DFT results

a-In-Zn-O (cation ratio In:Zn = 2:1), In atom (bonded to 6 O; 2.95 Å from the defect) at interstitial H (charge -1; as a hydroxyl; nearest metals In at 2.4 Å, In at 2.5 Å, In at 2.6 Å, Zn at 2.6 Å and In at 2.9 Å)
functional: LAK on r²SCAN geometries
remark: such values missed their lab check, which had only other elements; a learned potential made the glass; the structure isn't a minimum in HSE06; it may ionize in a larger cell; metals trap two of the electrons, and in HSE06 such forms are almost never as stable as charge +1; includes a lasting rearrangement of the glass
¹¹⁵In nuclear quadrupole coupling constant (C_Q): 159 MHz